| formula | symmetry | case | method | result | measured |
|---|---|---|---|---|---|
| SmTiO2N | Pc | - | r2SCANh | mass per unit volume 6.90 g/cc | - |
| Sc5PbB8Bi | P3m1 | ISPIN = 1 | r2SCAN+rVV10 | mass per unit volume 6.01 g/cc; cohesive energy (E_coh) 5.89 eV/atom; electronic density of states at the Fermi level N(EF) 0.455 per eV per atom | - |
| NaHf2N3 | P6_3/mmc | - | r²SCAN | mass per unit volume 9.24 g/cc; energy above the convex hull of competing phases 8 meV/atom; cohesive energy (E_coh) 6.35 eV/atom | - |
| TiO2 | I4/m | - | r²SCAN | mass per unit volume 3.85 g/cc; energy above the convex hull of competing phases 48 meV/atom; cohesive energy (E_coh) 6.73 eV/atom | TiO2 (phase not stated): cohesive energy = 6.47 eV per atom; TiO2 (rutile, P42/mnm): density = 4.1 g/cm³ (powder) |
| Ba3V2O8 | R-3m | - | r²SCAN | mass per unit volume 5.16 g/cc; energy above the convex hull of competing phases -141 meV/atom; cohesive energy (E_coh) 6.07 eV/atom | density = 5.2 g/cm³ (Sr3(PO4)2 type, single crystal, X-ray density, X-ray diffraction) |
| NbWC | P4/nmm | - | r²SCAN | mass per unit volume 12.20 g/cc; energy above the convex hull of competing phases 60 meV/atom; cohesive energy (E_coh) 7.73 eV/atom; electronic density of states at the Fermi level N(EF) 0.45 per eV per atom | - |
| W2N3 | P63/mmc | - | r²SCAN | mass per unit volume 11.80 g/cc; energy above the convex hull of competing phases 376 meV/atom; cohesive energy (E_coh) 6.25 eV/atom; electronic density of states at the Fermi level N(EF) 0.37 per eV per atom | - |
| Cu16CdGa15Se16S15At | P1 | - | r2SCANh | mass per unit volume 5.20 g/cc; energy above the convex hull of competing phases 23 meV/atom | - |
| Cr3B7O13Br | F-43c | - | r2SCAN+U | mass per unit volume 3.86 g/cc; energy above the convex hull of competing phases -55 meV/atom | - |
| OsIr2 | P3112 | - | r2SCAN+rVV10 | mass per unit volume 22.69 g/cc; energy above the convex hull of competing phases 11 meV/atom; cohesive energy (E_coh) 7.92 eV/atom; electronic density of states at the Fermi level N(EF) 0.77 per eV per atom | - |
| Na2Li2Mg2Sn6B9N9Se16 | P-6m2 | - | r2SCAN+rVV10 | mass per unit volume 4.42 g/cc; energy above the convex hull of competing phases 26 meV/atom; cohesive energy (E_coh) 4.78 eV/atom | - |
| double perovskite Ca3WO6 | - | - | r2SCAN+rVV10 | mass per unit volume 5.23 g/cc; energy above the convex hull of competing phases -54 meV/atom; cohesive energy (E_coh) 6.31 eV/atom | - |
| SbO(PO4) | C2/c | - | r²SCAN | mass per unit volume 4.43 g/cc; energy above the convex hull of competing phases -105 meV/atom; cohesive energy (E_coh) 4.82 eV/atom | - |
| PdAg4Au7 | P-3m1 | - | r²SCAN | mass per unit volume 15.45 g/cc; energy above the convex hull of competing phases 22 meV/atom; cohesive energy (E_coh) 3.36 eV/atom; electronic density of states at the Fermi level N(EF) 0.30 per eV per atom | - |
| Ti9C6Bi2 | Cm | - | r²SCAN | mass per unit volume 6.38 g/cc; cohesive energy (E_coh) 6.22 eV/atom; electronic density of states at the Fermi level N(EF) 0.459 per eV per atom | - |
| WTeO6 | Pn-3 | - | r2SCAN+U+rVV10 | mass per unit volume 6.87 g/cc; energy above the convex hull of competing phases 31 meV/atom | - |